DFT results

Si–H bond-breaking step for Si(OSiH₃)(SiH₃)₂-H + HF in aqueous solution (Si native oxide cluster model), 3 further explicit waters, etchant at 1 mol/L, associative path
functional: LC-ωPBE-D3(BJ)/SMD//B3LYP-D4
remark: this method missed its lab check
overall free-energy barrier ΔG‡ (25 °C, largest climb from the reactants or any earlier minimum): 74.8 kJ mol⁻¹
log10 k (Eyring, per bond, k in s⁻¹, 25 °C, 1 M etchant): -0.3

Si-O bond breaking by HF₂⁻(aq) in SiO₂ modeled as a Si(OH)₃-OSi(OH)₃ cluster, 3 further explicit waters, etchant at 1 mol/L, an alternative to the lowest path found, associative path
functional: ωB97M-V/C-PCM//B3LYP-D4
remark: this method missed its lab check
overall free-energy barrier ΔG‡ (25 °C, largest climb from the reactants or any earlier minimum): 49.4 kJ mol⁻¹

Ge-Si bond breaking by HF₂⁻(aq) in SiGe modeled as a Ge(OH)₃-SiH₃ cluster, 3 further explicit waters, etchant at 1 mol/L, associative path
functional: ωB97M-V/SMD//B3LYP-D4
remark: this method missed its lab check; ωB97M-V's barriers for Ge and SiGe are far above those from measured etch rates
overall free-energy barrier ΔG‡ (25 °C, largest climb from the reactants or any earlier minimum): 161.7 kJ mol⁻¹
log10 k (Eyring, per bond, k in s⁻¹, 25 °C, 1 M etchant): -15.5
log_10 of the per-bond second-order Eyring rate constant (M⁻¹ s⁻¹) at 25 °C in the dilute limit: -15.5

Hf(OH)₃-NHHf(OH)₃ + HCl reaction in water (Hf–N cleavage, cluster model of an oxidized Hf nitride surface), 3 further explicit waters, etchant at 1 mol/L, its parts already together, a path on which the metal first binds the new group
functional: r2SCAN-D4/SMD//B3LYP-D4
remark: this method missed its lab check; the metal has fewer neighbors than in many solids, so may react far more easily than its film; the metal may hold too few waters; ωB97M-V's barriers on metals are below measured ones; forms with a further bridge, which can be much lower, were left out
overall free-energy barrier ΔG‡ (25 °C, largest climb from the reactants or any earlier minimum): 55.7 kJ mol⁻¹
log10 of the pseudo-first-order Eyring rate constant per bond in s⁻¹ at 25 °C and 1 mol/L preassociated etchant: 3.0

B-O bond breaking by aqueous HF etchant in a BF₂-OSi(OH)₃ cluster model of BSG (borosilicate glass), 3 further explicit waters, etchant at 1 mol/L, associative path
functional: LC-ωPBE-D3(BJ)/SMD//B3LYP-D4
remark: this method missed its lab check; rough, as its top isn't a saddle
overall free-energy barrier ΔG‡ (25 °C, largest climb from the reactants or any earlier minimum): 93.1 kJ mol⁻¹
log10 k (Eyring, per bond, k in s⁻¹, 25 °C, 1 M etchant): -3.5

neutral V–O bond hydrolysis in VO(OH)₂–OVO(OH)₂ (V₂O₅ cluster model) in water, 3 further explicit waters, in pure water, hydrolysis
functional: LC-ωPBE-D3(BJ)/SMD//B3LYP-D4
remark: this method missed its lab check; the metal has fewer neighbors than in many solids, so may react far more easily than its film; the metal may hold too few waters; ωB97M-V's barriers on metals are below measured ones; forms with a further bridge, which can be much lower, were left out
overall free-energy barrier ΔG‡ (25 °C, largest climb from the reactants or any earlier minimum): 65.1 kJ mol⁻¹
log10 of the Eyring rate constant per bond (s⁻¹) in pure water at 25 °C: 1.4

aqueous cleavage of the Al-N bond of [Al(OH)3-NH2]⁻ (a cluster model of AlN in an alkali) by HF with H3O⁺, 3 further explicit waters, etchant at 1 mol/L, its parts already together, a path on which the metal first binds the new group
functional: ωB97M-V/SMD//B3LYP-D4
remark: this method missed its lab check; the metal has fewer neighbors than in many solids, so may react far more easily than its film; the metal may hold too few waters; ωB97M-V's barriers on metals are below measured ones
overall free-energy barrier ΔG‡ (25 °C, largest climb from the reactants or any earlier minimum): 28.0 kJ mol⁻¹
log10 of the pseudo-first-order Eyring rate constant per bond in s⁻¹ at 25 °C and 1 mol/L preassociated etchant: 7.9

GeHF₂-GeH₃ + H₂O₂ reaction in water (Ge–Ge bond oxidation, Ge cluster model), 3 further explicit waters, etchant at 1 mol/L, multistep oxidation
functional: ωB97M-V/C-PCM//B3LYP-D4
remark: this method missed its lab check; ωB97M-V's barriers for Ge and SiGe are far above those from measured etch rates
overall free-energy barrier ΔG‡ (25 °C, largest climb from the reactants or any earlier minimum): 112.5 kJ mol⁻¹
log10 k (Eyring, per bond, k in s⁻¹, 25 °C, 1 M etchant): -6.9

splitting of Si(OH)F₂–CH₃ (a cluster mimicking low-k organosilica) at the Si–C bond by F⁻ in water, 3 further explicit waters, etchant at 1 mol/L, associative path
functional: ωB97M-V/SMD//B3LYP-D4
remark: this method missed its lab check
overall free-energy barrier ΔG‡ (25 °C, largest climb from the reactants or any earlier minimum): 151.5 kJ mol⁻¹
log10 k (Eyring, per bond, k in s⁻¹, 25 °C, 1 M etchant): -13.7
log_10 of the per-bond second-order Eyring rate constant (M⁻¹ s⁻¹) at 25 °C in the dilute limit: -13.7

oxidation of the Ge–Si bond in the SiGe cluster model Ge(SiH₃)F₂-SiH₃ by H₂O₂ in aqueous solution, 3 further explicit waters, etchant at 1 mol/L, multistep oxidation
functional: r2SCAN-D4/SMD//B3LYP-D4
remark: this method missed its lab check; ωB97M-V's barriers for Ge and SiGe are far above those from measured etch rates
overall free-energy barrier ΔG‡ (25 °C, largest climb from the reactants or any earlier minimum): 49.5 kJ mol⁻¹
log10 k (Eyring, per bond, k in s⁻¹, 25 °C, 1 M etchant): 4.1

aqueous-phase H₃O⁺-mediated hydrolysis of the Si–O linkage in phosphosilicate glass modeled as the Si(OH)₃-OPO(OH)₂ cluster, 3 further explicit waters, etchant at 1 mol/L, associative path
functional: DLPNO-CCSD(T)/CBS//B3LYP-D4 plus ωB97M-V/SMD solvation
remark: this method missed its lab check; probably too high, as the hydronium must stay beside the bond
overall free-energy barrier ΔG‡ (25 °C, largest climb from the reactants or any earlier minimum): 65.2 kJ mol⁻¹
log10 k (Eyring, per bond, k in s⁻¹, 25 °C, 1 M etchant): 1.4

Si(OSiH₃)₂(NH₂)-OSiH₃ + F⁻ reaction in water (Si–O cleavage, silicon oxynitride cluster model), 3 further explicit waters, etchant at 1 mol/L, an alternative to the lowest path found, associative path
functional: PBE0-D3(BJ)/SMD//B3LYP-D4
remark: this method missed its lab check
overall free-energy barrier ΔG‡ (25 °C, largest climb from the reactants or any earlier minimum): 86.6 kJ mol⁻¹

the aqueous cleavage of the In-Sb bond of InCl2(H2O)-SbH2 (a cluster model of InSb) by HF, 3 further explicit waters, etchant at 1 mol/L, a path on which the metal first binds the new group
functional: r2SCAN-D4/SMD//B3LYP-D4
remark: this method missed its lab check; the metal has fewer neighbors than in many solids, so may react far more easily than its film; the metal may hold too few waters; ωB97M-V's barriers on metals are below measured ones
overall free-energy barrier ΔG‡ (25 °C, largest climb from the reactants or any earlier minimum): 92.9 kJ mol⁻¹
log10 k (Eyring, per bond, k in s⁻¹, 25 °C, 1 M etchant): -3.5

the aqueous cleavage of the Si-O bond of Si(OH)2F-OSiH3 (a cluster model of SiO2) by two HF, 3 further explicit waters, etchant at 1 mol/L, its parts already together, associative path
functional: LC-ωPBE-D3(BJ)/SMD//B3LYP-D4
remark: this method missed its lab check
overall free-energy barrier ΔG‡ (25 °C, largest climb from the reactants or any earlier minimum): 52.2 kJ mol⁻¹
log10 of the pseudo-first-order Eyring rate constant per bond in s⁻¹ at 25 °C and 1 mol/L preassociated etchant: 3.6

hydrolysis of the Ge–H bond in the germanium cluster model GeH(GeH₃)₂–H in aqueous solution, no further explicit waters, etchant at 1 mol/L, direct path with no adduct
functional: LC-ωPBE-D3(BJ)/SMD//B3LYP-D4
remark: this method missed its lab check; ωB97M-V's barriers for Ge and SiGe are far above those from measured etch rates
overall free-energy barrier ΔG‡ (25 °C, largest climb from the reactants or any earlier minimum): 222.2 kJ mol⁻¹
log10 of the Eyring rate constant per bond (s⁻¹) in pure water at 25 °C: -26.1

aqueous reaction between the HF₂⁻ anion and SiH₃-Cl that breaks the Si–Cl bond, 3 further explicit waters, etchant at 1 mol/L, an alternative to the lowest path found, associative path
functional: ωB97M-V/SMD//B3LYP-D4
remark: this method missed its lab check; rough, as a constrained structure stands in for a saddle
overall free-energy barrier ΔG‡ (25 °C, largest climb from the reactants or any earlier minimum): 28.0 kJ mol⁻¹

the aqueous cleavage of the Si-C bond of SiF3-CH2CH2SiH3 (a cluster model of SiC or SiCO) by water, 3 further explicit waters, in pure water, associative path
functional: ωB97M-V/SMD//B3LYP-D4
remark: this method missed its lab check
overall free-energy barrier ΔG‡ (25 °C, largest climb from the reactants or any earlier minimum): 148.3 kJ mol⁻¹
log10 of the Eyring rate constant per bond (s⁻¹) in pure water at 25 °C: -13.2

the aqueous cleavage of the Ge-O bond of Ge(OH)F2-OGe(OH)3 (a cluster model of GeO2) by HF2⁻, 3 further explicit waters, etchant at 1 mol/L, associative path
functional: ωB97M-V/SMD//B3LYP-D4
remark: this method missed its lab check
overall free-energy barrier ΔG‡ (25 °C, largest climb from the reactants or any earlier minimum, even an off-pathway one): 39.0 kJ mol⁻¹
log10 k (Eyring, per bond, k in s⁻¹, 25 °C, 1 M etchant): 6.0

Si-O bond-breaking step in the aqueous etch of Si(CH₃)₃-OSiH₃ (low-k organosilicate glass cluster model) by two HF, 3 further explicit waters, etchant at 1 mol/L, its parts already together, direct path with no adduct
functional: PBE0-D3(BJ)/SMD//B3LYP-D4
remark: this method missed its lab check
overall free-energy barrier ΔG‡ (25 °C, largest climb from the reactants or any earlier minimum): 93.6 kJ mol⁻¹
log10 of the pseudo-first-order Eyring rate constant per bond in s⁻¹ at 25 °C and 1 mol/L preassociated etchant: -3.6

Si-H cleavage by H2O(l) in Si(SiH₃)₂(OH)-H (cluster model for Si), 3 further explicit waters, in pure water, associative path
functional: ωB97M-V/SMD//B3LYP-D4
remark: this method missed its lab check
overall free-energy barrier ΔG‡ (25 °C, largest climb from the reactants or any earlier minimum): 99.6 kJ mol⁻¹
log10 of the Eyring rate constant per bond (s⁻¹) in pure water at 25 °C: -4.7

aqueous cleavage of the Si-O bond of Si(OH)2-O in the ring Si(OH)2O(Si(OH)2O)3 (a cluster model of SiO2) by water (helped by H3PO4), 3 further explicit waters, etchant at 1 mol/L, associative path
functional: LC-ωPBE-D3(BJ)/SMD//B3LYP-D4
remark: this method missed its lab check
overall free-energy barrier ΔG‡ (25 °C, largest climb from the reactants or any earlier minimum): 74.6 kJ mol⁻¹
log10 k (Eyring, per bond, k in s⁻¹, 25 °C, 1 M etchant): -0.3

aqueous-phase scission of the Si-O linkage by OH⁻ in the Si(OSiH₃)₂(CH₃)-OSiH₃ cluster representing an organosilicate low-κ dielectric, 3 further explicit waters, etchant at 1 mol/L, associative path
functional: ωB97M-V/SMD//B3LYP-D4
remark: this method missed its lab check
overall free-energy barrier ΔG‡ (25 °C, largest climb from the reactants or any earlier minimum): 55.7 kJ mol⁻¹
log10 k (Eyring, per bond, k in s⁻¹, 25 °C, 1 M etchant): 3.0
log_10 of the per-bond second-order Eyring rate constant (M⁻¹ s⁻¹) at 25 °C in the dilute limit: 3.0

Si–Si bond cleavage by water in the Si cluster model SiH(OH)₂-SiH₃ in the aqueous phase, 3 further explicit waters, in pure water, direct path with no adduct
functional: r2SCAN-D4/SMD//B3LYP-D4
remark: this method missed its lab check
overall free-energy barrier ΔG‡ (25 °C, largest climb from the reactants or any earlier minimum): 85.6 kJ mol⁻¹
log10 of the Eyring rate constant per bond (s⁻¹) in pure water at 25 °C: -2.2

oxidation of the Ge–Si bond in the SiGe cluster model Ge(SiH₃)(OH)₂-SiH₃ by HO₂⁻ in water, 3 further explicit waters, etchant at 1 mol/L, a second alternative to the lowest path found, multistep oxidation
functional: DLPNO-CCSD(T)/CBS//B3LYP-D4 plus ωB97M-V/SMD solvation
remark: this method missed its lab check; rough, as a constrained structure stands in for a saddle; ωB97M-V's barriers for Ge and SiGe are far above those from measured etch rates
overall free-energy barrier ΔG‡ (25 °C, largest climb from the reactants or any earlier minimum): 26.6 kJ mol⁻¹